Simulation summary

According to GGA-PBE, CrNb3N4 [Pm-3m] has a formation enthalpy of -0.8 eV/atom.
At the r²SCAN level, GdAl2C [R-3m] shows a net spin moment of 0.0 μB/atom.
According to r²SCAN, NaPb2IO6 [Fm-3m] has a calculated VBM–CBM gap of 3.4 eV.
According to r²SCAN, Ca3PrPd2Hg2 [P4/mmm] (remark: 4f moments left out; the magnetic order is undecided) has a net spin moment of 0.1 μB/atom.
At the r²SCAN level, GaAl2P3 [P-4m2] (temperature: 300, doping: 20) shows a N_v*K* for electrons (n = 10²⁰ cm⁻³, T = 300 K) of 3.0, a thermoelectric power factor (PF) anisotropy ratio, best/worst axis, with electron doping optimized for the best axis (T = 300 K) of 1.4, a complexity factor (p-type, 10²⁰ carriers/cm³, 300 K) of 3.8 and a peak σS² along the most favourable axis relative to σS² along the least favourable axis at equal p-type doping (300 K) of 1.8.
At the GGA-PBE level, Rb2Na2HgBi2 [R-3m] shows a crystal density of 4.51 g cm⁻³, an energy above the convex hull of competing phases of 38 meV per atom and an atomisation energy per atom of 1.59 eV/atom.
According to GGA-PBEsol, A15 Ti3Ir [Pm-3n] has a formation enthalpy of -0.6 eV/atom.
At the r²SCAN level, La2Th3P5 [I4/mmm] shows a net spin moment of 0.0 μB/atom.
According to r²SCAN, Ta2W2GeC3 [P63/mmc] (without spin polarization) has a crystal density of 14.23 g cm⁻³, an atomisation energy per atom of 7.59 eV/atom and an electronic DOS g(E_F) of 0.331 per eV per atom.
According to r²SCAN, Ba2MnTiO6 [R-3m] has a crystal density of 6.03 g cm⁻³, an energy above the convex hull of competing phases of 36 meV per atom and an atomisation energy per atom of 5.88 eV/atom.
According to GGA-PBE, PrSeCl [Pnma] has a formation enthalpy of -2.1 eV/atom.
At the r²SCAN level, Co2NiAl [P4/mmm] shows a maximum atomic magnetic moment μ_max of 1.72 μB, a μ_0M of 0.00 T, an abs((N_↑ − N_↓)/(N_↑ + N_↓)) at E_F of 0.0 % and an energy gain of the FM state over the most stable alternative spin configuration of -2 meV per magnetic atom.
According to HSE, CsLuZn3Se5 [R3m] has a calculated VBM–CBM gap of 2.5 eV.
At the r²SCAN level, Pr2Zn6Ge3 [P-62m] (remark: 4f moments left out) shows a net spin moment of 0.0 μB/atom.
At the r²SCAN level, HoMgCu4 [F-43m] shows a crystal density of 8.11 g cm⁻³, an energy above the convex hull of competing phases of -43 meV per atom and an electronic DOS g(E_F) of 0.40 per eV per atom.
According to r2SCAN, on the structure from r2SCAN, MgAu(CN)3 [P21/m] has an ion-clamped dielectric constant from the r2SCAN meta-GGA of 3.45.